{"compound": "junction between AlGaSb (Al content 12.5%) and AlSb, (001) orientation, at the in-plane lattice constant of In0.375Ga0.625Sb", "method": "HSE06 + spin-orbit coupling", "CBO (second layer relative to the first layer) [eV]": 0.522, "VBO (first layer relative to the second layer) [eV]": 0.453, "calculated band gap of the first layer [eV]": 0.373, "calculated band gap of the second layer [eV]": 1.349}
{"compound": "orthorhombic MoGe2 (101)/cubic Gd2Ti2O7 (110) stack", "method": "r²SCAN+rVV10", "remark": "this method failed a lab check: work of separation", "interfacial work of separation [J/m²]": 1.22}
{"compound": "Pm-3m LaSn3(110) on F-43m GaP(110)", "method": "r²SCAN+rVV10", "d_min (film–substrate) [Å]": 2.59, "interface dipole barrier [eV]": -0.70}
{"compound": "cubic Ca3BiN (110)/rhombohedral GeTe (11-20) stack", "method": "r²SCAN+rVV10", "interfacial work of separation [J/m²]": 0.67, "d_min (film–substrate) [Å]": 2.93, "interface dipole barrier [eV]": -2.21}
{"compound": "junction between MgZnO (Mg content 12.5%) and ZnO, (0001) orientation, at the in-plane lattice constant of ZnO", "method": "HSE06 + spin-orbit coupling", "remark": "this method failed a lab check: barrier for holes", "VBO (first layer relative to the second layer) [eV]": -0.093}
{"compound": "crystalline HfAlN2/amorphous HfO2 gate stack, interfacial oxygen 7 nm⁻²", "method": "DFT-r2SCAN", "remark": "a learned potential made the glass; this method failed its lab check", "effective work function (EWF) [eV]": 5.558}
{"compound": "monolayer MoSSe (Se side down) on a Sb (01-12) electrode", "method": "r²SCAN+rVV10 with HSE06 band edges", "remark": "this method failed a lab check: a barrier's change between two contacts, against spectra", "Schottky barrier Φn [eV]": 0.708, "Schottky barrier Φp [eV]": 1.24}
{"compound": "interfacial gallium impurity on silicon lattice sites, NiSi(010) on Si(001)", "system": "at a coverage of 1.69 × 10¹⁴ atoms cm⁻²", "method": "DFT-r2SCAN", "remark": "an idealized interface; this method failed its lab check", "interfacial segregation energy (Si bulk reference) [eV]": -0.94, "segregation energy E_seg from the NiSi interior [eV]": -0.22, "relative solute energy in bulk NiSi (solute in bulk Si taken as zero) [eV]": -0.72, "change in n-type Schottky barrier height (doped − undoped) [eV]": 0.03}
{"compound": "cubic Pd (111)/trigonal SrMg2Sb2 (0001) stack", "method": "r²SCAN+rVV10", "d_min (film–substrate) [Å]": 2.58, "interface dipole barrier [eV]": 2.00}
{"compound": "hexagonal Nd (0001)/SiO2 (101) (I-42d) stack", "method": "r²SCAN+rVV10", "d_min (film–substrate) [Å]": 2.43, "interface dipole barrier [eV]": -0.68}
{"compound": "6H-SiC (000-1)–Cr3Si interface", "method": "DFT-r2SCAN", "interface energy per unit area [J/m²]": 2.72}
{"compound": "hexagonal InN (10-10)/hexagonal ZnO (11-20) stack", "method": "r²SCAN+rVV10", "interfacial work of separation [J/m²]": 1.56, "d_min (film–substrate) [Å]": 1.96, "interface dipole barrier [eV]": -0.28}
{"compound": "amorphous SiO2/largely crystalline HfO2 with a layer of Dy-B oxide containing 75% Dy and 25% B", "method": "r²SCAN with HSE06's opening", "remark": "a learned potential made the glass; 4f levels left out", "calculated slab Eg [eV]": 5.055}
{"compound": "Pnma CaZrO3(010) on Fm-3m Cu(100)", "method": "r²SCAN+rVV10", "remark": "it rests on a soft mode; an idealized interface; this method failed its lab check", "inverse interfacial capacitance density including ionic relaxation [m²/F]": 0.8, "static EOT adder with relaxed ions [Å]": 0.3}
{"compound": "Pm-3m CsCl(110) on P-4m2 AlGaAs2(100) [zincblende (110)]", "method": "r²SCAN+rVV10", "interfacial work of separation [J/m²]": 0.32, "d_min (film–substrate) [Å]": 2.87, "interface dipole barrier [eV]": -2.84}
{"compound": "Al(001)/GaAs(001) interface with As termination and Te on the As site", "system": "at a coverage of 1.56 × 10¹⁴ atoms cm⁻²", "method": "DFT-HSE06", "remark": "an idealized interface; the same calculation in r2SCAN failed its lab check on Si and Ge", "substitutional impurity energy on the arsenic site in the bulk region of GaAs, referenced to the principal interface site [eV]": 1.06, "ΔE vs. main interface site (As site, 3rd atomic layer of GaAs) [eV]": 0.28, "impurity energy on the As sublattice in the first atomic plane of GaAs, referenced to the principal interfacial site [eV]": 0.00}
{"compound": "Cmcm YGe3(010) on Pnma Sb2Se3(100)", "method": "r²SCAN+rVV10", "d_min (film–substrate) [Å]": 2.82, "interface dipole barrier [eV]": -2.14}
{"compound": "Os(0001) on Ca-ended CaSnO3(010) (orthorhombic perovskite structure)", "method": "r²SCAN+rVV10", "equilibrium interfacial distance d0 [Å]": 2.36}
{"compound": "amorphous SiO2/largely crystalline HfO2 with a layer of U-Be oxide containing 75% U and 25% Be", "method": "r²SCAN with HSE06's opening", "remark": "a learned potential made the glass", "calculated slab Eg [eV]": 2.678}
{"compound": "Sr0.5Pb0.5SnO3/BaZr0.5Sn0.5O3 on Sr0.5Pb0.5SnO3(001)", "method": "a dielectric-dependent hybrid + spin-orbit coupling", "remark": "this method failed a lab check: barrier for electrons", "CBO (second layer relative to the first layer) [eV]": 2.566}
{"compound": "monoclinic La2Si2O7 (001)/rhombohedral CdCN2 (01-12)", "method": "r²SCAN+rVV10 with HSE06 band edges", "VBO (film relative to the substrate) [eV]": -1.20, "CBO (film relative to the substrate) [eV]": 2.15}
{"compound": "Si (111)–PdSi interface, with segregated F", "method": "DFT-r2SCAN", "interface energy per unit area [J/m²]": -0.62}
{"compound": "Al0.125Ga0.875Sb/InAs on GaSb(001)", "method": "HSE06 + spin-orbit coupling", "CBO (second layer relative to the first layer) [eV]": -0.973, "VBO (first layer relative to the second layer) [eV]": 0.519, "calculated band gap of the first layer [eV]": 0.716, "calculated band gap of the second layer [eV]": 0.263}
{"compound": "interface of Al(001) on GaAs(001), ending in As", "method": "DFT-r2SCAN", "remark": "an idealized interface; this method failed its lab check on Si and Ge", "barrier height for electrons (ΦB,n) [eV]": 0.47, "hole barrier height [eV]": 0.49}